In_6 on β-Si₃N₄(101̄0) (4.5 NH₂ nm⁻² and 4.5 NH nm⁻²), most stable structure located, not reacted with the substrate | HSE06+D3(BJ)//r²SCAN+rVV10 (remark: the same calculation in r2SCAN+rVV10 missed its lab check) | island binding energy per atom with respect to well-separated adatoms (> 0 if bound): 0.79 eV | E_b/n relative to isolated gas-phase atoms (positive = bound): 1.85 eV | fragmentation energy, N → 4 + 2 atoms, both fragments adsorbed: 1.09 eV
AlN, N interstitial, charge -3, Cs symmetry, local vibrational mode: the only one found about its light atoms, mainly a stretch of Al-N | r2SCAN | change in harmonic vibrational frequency on ¹⁵N labelling of the ¹⁴N atom of the defect: -8.6 cm^-1
substitutional Cl at the O site in a-InGaZnO with In:Ga:Zn = 1:3:6 | HSE06 (remark: a learned potential made the glass; not checked against measurements; a lower hop is often missed; one hop doesn't show how mobile it is; the sites that gave a value needn't be typical) | SD of the lowest hop barrier over sites, Cl hopping at charge +1: 0.90 eV
H/Si₀.₅Ge₀.₅(100)-(2×1) with 1 H on every dimer atom, reaction Si-H* + SiCl4 → Si-SiCl3* + HCl (ligand exchange on a hydrogen-ended surface), 1.22 nm² slab cell | HSE06-D3(BJ)//r²SCAN+rVV10 (remark: not checked against measurements; one random arrangement of the alloy) | adsorption energy before reaction, E(adsorbed) − E(separated): -0.46 eV | net reaction energy including product desorption, from separated reactants to separated products: 0.16 eV | reaction energy ΔE, separated reactants → adsorbed products (before desorption): -0.06 eV | desorption energy of the volatile product: 0.22 eV